Calculations on Nb2O5 [Pmmn] with HSE06 yield a theoretical energy band gap of 3.74 eV. Experimentally, Nb2O5 (amorphous) has a band gap of 3.4 eV.

Calculations on the (10-10) facet of Cd3TeSe2 [P3m1, #156] with r2SCAN+rVV10 yield a surface energy σ of 0.37 J/m2.

With r2SCAN, we obtain for the (001) facet of Ba4Cu3Mn2O4S4 [Ibam, #72] a surface energy σ of 0.72 J/m2.

With r2SCAN+rVV10, we obtain for ordered Zr0.5Ti0.5Te2 [P2/m, #10] a shear modulus G of 20 GPa and a Young's modulus of elasticity of 49 GPa.